| compound | space group | system | theory | remark | result |
|---|---|---|---|---|---|
| BaSrF4 | P4/mmm | 1 + 1 superlattice | GGA-PBEsol | doubtful | harmonic average of the effective mass of holes over crystal directions 2.851 m_e |
| GaAl₆Sb₇ | I4̄m2 | - | r2SCAN+rVV10 | - | harmonic average of the effective mass of holes over crystal directions 0.225 m_e |
| Cd₂Mg₄S₅Se | R3m | - | r²SCAN | - | harmonic average of the effective mass of holes over crystal directions 0.673 m_e |
| InSiTe₂S | C2 | - | r2SCAN+D3(BJ) | - | harmonic average of the effective mass of holes over crystal directions 0.543 m_e; maximum phonon frequency at Γ (simulation cell) 529.7 cm^-1; E_mix (ref. InSiTe₃ and InSiS₃, both P3̄1m) 14.64 meV atom⁻¹ |
| Ca₂SCl₂ | R3̄m | - | LMBJ | doubtful | harmonic average of the effective mass of holes over crystal directions 1.401 m_e |
| SrAcInO4 | I4mm | - | AM05 | - | harmonic average of the effective mass of holes over crystal directions 0.702 m_e |
| K₂Ca₂PAs | P4mm | - | DFT-LDA | - | harmonic average of the effective mass of holes over crystal directions 1.001 m_e |
| K2PbZrTe4 | P2/m | - | LMBJ | - | harmonic average of the effective mass of holes over crystal directions 0.387 m_e |
| SrLaAgSe3 | Cmcm | - | GGA-PBEsol | - | harmonic average of the effective mass of holes over crystal directions 0.487 m_e |
| BaSr₂CaSe₄ | P2/m | - | GLLB-SC | - | harmonic average of the effective mass of holes over crystal directions 0.537 m_e |
| NaIn2GaBr4 | P2/m | - | r²SCAN | - | harmonic average of the effective mass of holes over crystal directions 0.300 m_e |
| AlPSiS | P3m1 | - | rVV10 | - | harmonic average of the effective mass of holes over crystal directions 0.456 m_e; GH 22.58 GPa; Hill-averaged Young's modulus 56.75 GPa; c11 136.6 GPa; c12 30.72 GPa |
| InHgF₃ | Pm3̄m | - | TASK | doubtful | harmonic average of the effective mass of holes over crystal directions 0.598 m_e |
| TlSbCl₆ | C2/m | - | GGA-PBEsol | - | harmonic average of the effective mass of holes over crystal directions 1.553 m_e; GH 3.12 GPa; Hill-averaged Young's modulus 8.09 GPa; Poisson's ratio (Voigt–Reuss–Hill average) 0.298; longitudinal wave velocity of the polycrystalline aggregate 1.742 km s⁻¹ |
| CuIn₄AlTe₈ | P4̄2m | - | r2SCAN+D3(BJ)-ATM | - | harmonic average of the effective mass of holes over crystal directions 0.307 m_e |
| SrSn₃Te₃Se | Amm2 | - | LAK | - | harmonic average of the effective mass of holes over crystal directions 0.053 m_e |
| KRb₂TeF | P4/mmm | - | DFT-LDA | - | harmonic average of the effective mass of holes over crystal directions 0.547 m_e |
| LaInF₆ | Fm3̄m | - | BEEF-vdW | doubtful | harmonic average of the effective mass of holes over crystal directions 5.765 m_e |
| BaCaBiPO₆ | R3 | - | SOGGA11 | - | harmonic average of the effective mass of holes over crystal directions 1.621 m_e |
| KGaH₂ | Cmcm | - | rSCAN | doubtful | harmonic average of the effective mass of holes over crystal directions 0.297 m_e |
| MgCu2Se2 | P-3m1 | - | GAM | - | harmonic average of the effective mass of holes over crystal directions 0.719 m_e; GH 24.70 GPa; Hill-averaged Young's modulus 63.89 GPa; c11 79.22 GPa; c12 39.29 GPa |
| HgCdZn₂Te₄ | P4̄m2 | - | r²SCAN | - | harmonic average of the effective mass of holes over crystal directions 0.166 m_e |
| PbSn₂ZnSeS₃ | Cm | - | r²SCAN | doubtful | harmonic average of the effective mass of holes over crystal directions 0.336 m_e |
| LaCl2I | R-3m | - | rVV10 | - | harmonic average of the effective mass of holes over crystal directions 1.379 m_e; GH 7.00 GPa; Hill-averaged Young's modulus 19.48 GPa; c11 60.26 GPa; c12 52.90 GPa |
| Ca₆Se₃Te₂S | C2/m | - | GGA-PBEsol | - | harmonic average of the effective mass of holes over crystal directions 0.376 m_e; GH 31.58 GPa; Hill-averaged Young's modulus 77.79 GPa; maximum phonon frequency at Γ (simulation cell) 249.3 cm^-1; E_mix (ref. Ca₂SeTe and Ca₂SeS, both R3̄m) 18.40 meV atom⁻¹; Poisson's ratio (Voigt–Reuss–Hill average) 0.232 |
| SrIn₂S₂Se₂ | Cccm | - | GGA-PBEsol | - | harmonic average of the effective mass of holes over crystal directions 0.779 m_e; GH 19.64 GPa; Hill-averaged Young's modulus 49.46 GPa; Poisson's ratio (Voigt–Reuss–Hill average) 0.259; longitudinal wave velocity of the polycrystalline aggregate 3.559 km s⁻¹ |
| Na₂MgZrSe₄ | P2/m | - | mTASK | - | harmonic average of the effective mass of holes over crystal directions 0.574 m_e |
| In₄Al₄SbAs₇ | R3m | - | HSE | doubtful: the gap is so narrow that the bands may be inverted | harmonic average of the effective mass of holes over crystal directions 0.199 m_e |
| Hf₂SnS₄Se₂ | P3̄m1 | - | vdW-DF-cx | doubtful: the gap is so narrow that the bands may be inverted | harmonic average of the effective mass of holes over crystal directions 0.556 m_e |
| CuAlSi₂O₆ | R32 | - | GGA-PBEsol | doubtful | harmonic average of the effective mass of holes over crystal directions 2.933 m_e |
| Sr₂OBr₂ | Ibam | - | GGA-PBEsol | doubtful | harmonic average of the effective mass of holes over crystal directions 2.129 m_e |
| K2AlH5 | P4/mmm | - | DFT-LDA | - | harmonic average of the effective mass of holes over crystal directions 0.694 m_e |